Compound	Symmetry	Case	Functional	Remark	Result
LiSr4Fe3O12	Im-3m	neutral V_O (next to 2 Fe), 40-atom cell	DFT-r2SCAN	doubtful	net μ_spin per cell 20.8 μ_B
Ni6Cu3Sn2Sb	P-3m1	(10-10) surface, 7.2 Å film	DFT-PBEsol	-	electron work function 4.70 eV
CuGeNO	Pmc21	(010) surface, 13.5 Å film	DFT-PBEsol	-	ionization energy 5.72 eV
Ag2Cu2TeO6	-	slab cut parallel to the (010) plane, about 9 Å thick (on the ordered crystal's own axes), with Co for the outermost Cu	DFT-r2SCAN	-	maximum site-projected spin moment 2.589 μ_B
La7Pt28Al20Sn	R-3	-	DFT-PBEsol	-	near-Fermi-level density of states (DOS, window half-width ≈ 0.4 eV) 0.312 states/eV per atom
CoPt3Ni2	Cmmm	(010) surface, 5.7 Å film	GAM	-	near-Fermi-level density of states (DOS, window half-width ≈ 0.2 eV) 1.391 states/eV per atom; DOS spin polarization near EF -78.39 %; maximum site-projected spin moment 2.196 μ_B
ordered Mg0.25Cd0.25Zn0.5Te	R3m	(11-20) facet, 6.6 Å film	DFT-PBEsol	-	theoretical VBM–CBM gap 1.67 eV
CoPdNi2	R3m	(11-20) facet, 7.7 Å film	WC	doubtful: it includes the strain energy of another functional's geometry	surface energy γ 2.47 J m⁻²